DFT-r2SCAN gives C5HfTa4 (space group No. 166) (-1% biaxial strain in the (0001) plane) a density of states within about 0.2 eV of the Fermi level of 0.261 states/eV per atom.